First-principles data

an MFM capacitor at 0 V (ferroelectric: Pca21 Hf0.5Zr0.5O2 (111), both electrodes: Pt (111)) (6 cation planes thick, ordered alloy, fcc Pt strained to fit the film, abrupt single-domain model, polarization counted from cubic fluorite, with W in place of all the outermost cations and 1 O added for each outermost cation at its top interface, polarized toward the top interface) was studied in LDA on r2SCAN+rVV10 geometries (remark: not checked against measurements; an electrode reconstructed; the film became distorted at an interface; an electrode reconstructed in the reference capacitor), where its top-contact Schottky barrier for electrons minus that of the stoichiometric contact equals -0.47 eV.

Within TASK on r2SCAN+rVV10 geometries, a ferroelectric Pca2_1 Hf0.5Zr0.5O2(001) film sandwiched between W(110) electrodes under short-circuit conditions (8 cation planes thick, ordered alloy, bcc W strained to fit the film, abrupt single-domain model, polarization counted from cubic fluorite, with Zr in place of all the outermost cations at its top interface, polarized toward the top interface) (remark: not checked against measurements) is found to have a top-contact Schottky barrier for electrons minus that of the stoichiometric contact of 0.08 eV.

Within LDA on r2SCAN+rVV10 geometries, a shorted MIM capacitor with a wurtzite Al0.67Sc0.33N(0001) dielectric and Mo(110) electrodes (8 cation planes thick, ordered alloy with zigzag chains of the rarer cation, bcc Mo strained to fit the film, abrupt single-domain model, with Sc in place of all the outermost cations at its top interface, polarized away from the top interface) (remark: not checked against measurements; carriers spilled into the film in r2SCAN+rVV10, so barriers and fields reflect a pinned band edge, not the interface) is found to have a top-contact Schottky barrier for electrons minus that of the stoichiometric contact of -1.25 eV.

Within RPBE on r2SCAN+rVV10 geometries, a ferroelectric Pca2_1 ZrO2(001) film sandwiched between Mo(110) electrodes under short-circuit conditions (8 cation planes thick, bcc Mo strained to fit the film, abrupt single-domain model, polarization counted from cubic fluorite, with 1 O removed for each outermost cation at its top interface, polarized toward the top interface) (remark: not checked against measurements) is found to have a top-contact Schottky barrier for electrons minus that of the stoichiometric contact of -0.85 eV.

Within r2SCAN+rVV10, the TiN/o-ZrO2/TiN stack in short circuit ((001)-oriented Pca2_1 film, Ti-terminated (111) electrodes) (8 cation planes thick, rock-salt TiN strained to fit the film, abrupt single-domain model, polarization counted from cubic fluorite, with 1 O removed for each outermost cation at its top interface, polarized away from the top interface) (remark: not checked against measurements; a band edge is near the Fermi level in r2SCAN+rVV10, so carriers may spill into the film; electrons in the film probably pin an interface's barrier; a band edge is near the Fermi level in r2SCAN+rVV10, so carriers may spill into the film in the reference capacitor; electrons in the film probably pin an interface's barrier in the reference capacitor) is found to have a top-contact Schottky barrier for electrons minus that of the stoichiometric contact of 0.30 eV.

the IrO2/o-Hf0.5Zr0.5O2/IrO2 stack in short circuit ((001)-oriented Pca2_1 film, O-terminated (100) electrodes) (8 cation planes thick, ordered alloy, rutile IrO2 strained to fit the film, abrupt single-domain model, polarization counted from cubic fluorite, with 1/2 N added for each outermost cation at its top interface, polarized toward the top interface) was studied in RPBE on r2SCAN+rVV10 geometries (remark: not checked against measurements; the reference film became distorted at an interface), where its top-contact Schottky barrier for electrons minus that of the stoichiometric contact equals 0.89 eV.

Within LDA on r2SCAN+rVV10 geometries, the TiN/o-Hf0.5Zr0.5O2/TiN stack in short circuit ((001)-oriented Pca2_1 film, Ti-terminated (111) electrodes) (8 cation planes thick, ordered alloy, rock-salt TiN strained to fit the film, abrupt single-domain model, polarization counted from cubic fluorite, with 1/2 O removed and 1/2 N added for each outermost cation at its top interface, polarized away from the top interface) (remark: not checked against measurements; the film became distorted at an interface; the reference film became distorted at an interface) is found to have a top-contact Schottky barrier for electrons minus that of the stoichiometric contact of 0.18 eV.

Within PBEsol on r2SCAN+rVV10 geometries, a shorted capacitor of polar (Pca21) ZrO2 (111) between Ru(0001) electrodes (6 cation planes thick, hcp Ru strained to fit the film, abrupt single-domain model, polarization counted from cubic fluorite, with 1/2 O removed and 1/2 N added for each outermost cation at its top interface, polarized away from the top interface) (remark: not checked against measurements) is found to have a top-contact Schottky barrier for electrons minus that of the stoichiometric contact of -0.07 eV.

Within r2SCAN+rVV10, a shorted MIM capacitor with a wurtzite AlN(0001) dielectric and Pt(111) electrodes (8 cation planes thick, fcc Pt strained to fit the film, abrupt single-domain model, with 1/3 N added for each outermost cation at its top interface, polarized toward the top interface) (remark: not checked against measurements; an electrode reconstructed; an electrode reconstructed in the reference capacitor) is found to have a top-contact Schottky barrier for electrons minus that of the stoichiometric contact of -0.45 eV.

a shorted capacitor of polar (Pca21) Hf0.5Zr0.5O2 (001) between Ta-ended TaN(111) electrodes (8 cation planes thick, ordered alloy, rock-salt TaN strained to fit the film, abrupt single-domain model, polarization counted from cubic fluorite, with 1 O added for each outermost cation at its top interface, polarized away from the top interface) was studied in RPBE on r2SCAN+rVV10 geometries (remark: not checked against measurements; an electrode reconstructed in the reference capacitor), where its top-contact Schottky barrier for electrons minus that of the stoichiometric contact equals -0.14 eV.

an MFM capacitor at 0 V (ferroelectric: Pca21 Hf0.5Zr0.5O2 (111), both electrodes: Rh (111)) (6 cation planes thick, ordered alloy, fcc Rh strained to fit the film, abrupt single-domain model, polarization counted from cubic fluorite, with 1/2 O added for each outermost cation at its top interface, polarized away from the top interface) was studied in PBEsol on r2SCAN+rVV10 geometries (remark: not checked against measurements), where its top-contact Schottky barrier for electrons minus that of the stoichiometric contact equals 0.51 eV.

Within LDA on r2SCAN+rVV10 geometries, a ferroelectric Pca2_1 Hf0.5Zr0.5O2(001) film sandwiched between Mo(110) electrodes under short-circuit conditions (8 cation planes thick, ordered alloy, bcc Mo strained to fit the film, single domain, polarization counted from cubic fluorite, with Ge in place of all the outermost cations at its top interface, polarized away from the top interface) (remark: not checked against measurements; an interface reacted; the film became distorted at an interface) is found to have a top-contact Schottky barrier for electrons minus that of the stoichiometric contact of 1.09 eV.

Within LDA on r2SCAN+rVV10 geometries, a ferroelectric Pca2_1 HfO2(001) film sandwiched between W(110) electrodes under short-circuit conditions (8 cation planes thick, bcc W strained to fit the film, abrupt single-domain model, polarization counted from cubic fluorite, with 1/2 N added for each outermost cation at its top interface, polarized away from the top interface) (remark: not checked against measurements) is found to have a top-contact Schottky barrier for electrons minus that of the stoichiometric contact of 0.09 eV.

a ferroelectric Pca2_1 HfO2(111) film sandwiched between Ru(0001) electrodes under short-circuit conditions (6 cation planes thick, hcp Ru strained to fit the film, abrupt single-domain model, polarization counted from cubic fluorite, with 1/2 O added and 1/2 H added for each outermost cation at its top interface, polarized toward the top interface) was studied in r2SCAN+rVV10 (remark: not checked against measurements), where its top-contact Schottky barrier for electrons minus that of the stoichiometric contact equals 0.07 eV.

Within TASK on r2SCAN+rVV10 geometries, a shorted MIM capacitor with a wurtzite Al0.67Sc0.33N(0001) dielectric and Pt(111) electrodes (8 cation planes thick, ordered alloy with zigzag chains of the rarer cation, fcc Pt strained to fit the film, single domain, with 1/3 O added for each outermost cation at its top interface, polarized toward the top interface) (remark: not checked against measurements; an interface reacted) is found to have a top-contact Schottky barrier for electrons minus that of the stoichiometric contact of -1.43 eV.

a ferroelectric Pca2_1 ZrO2(001) film sandwiched between W(110) electrodes under short-circuit conditions (8 cation planes thick, bcc W strained to fit the film, abrupt single-domain model, polarization counted from cubic fluorite, with 1/2 O removed for each outermost cation at its top interface, polarized away from the top interface) was studied in LDA on r2SCAN+rVV10 geometries (remark: not checked against measurements), where its top-contact Schottky barrier for electrons minus that of the stoichiometric contact equals -0.18 eV.